First-principles data

Compound; Space group; Theory; Effective density of valence states at 300 K [per cm³]; Distance to the next valence band of its spin [eV]; Distance to the valence top of the other spin [eV]
WLi6KO6; R-3m, No. 166; r²SCAN+U; 1.6e+21; 2.27; 2.28
Cr2MnCoO6; R3, No. 146; r²SCAN+U; 6.6e+20; 0.02; 0.67
Sc2MnRb2S6; C2/m, No. 12; DFT (r2SCAN); 3.1e+19; 0.00; 0.07
U2ScBa3O9; Cm, No. 8; r²SCAN+U; 1.2e+21; 0.36; 2.68
NaLiPuBr6; P-31c; r²SCAN+rVV10; 1.4e+20; 0.03; 0.41
MnCuFr2Cl6; I4/mmm, No. 139; r²SCAN+U+rVV10; 5.2e+19; 0.71; 0.55
NaNpO(PO4); C2/c; DFT (r2SCAN); 2.6e+20; 0.12; 2.27
Fe2LiOF5; Pc, No. 7; r²SCAN+U; 4.7e+20; 0.00; 0.01
PuCsCl5; C2/c, No. 15; r²SCAN+rVV10; 1.1e+20; 0.00; 0.57
NpTlK2Br6; P21/c, No. 14; r²SCAN+rVV10; 5.2e+20; 0.00; 1.57
K2Ho2PaS6; C2/m; r²SCAN+rVV10; 9.1e+20; 2.31; 2.30
VO(H2PO2)2·H2O; C2/c, No. 15; r²SCAN+U+rVV10; 8.6e+20; 0.00; 1.54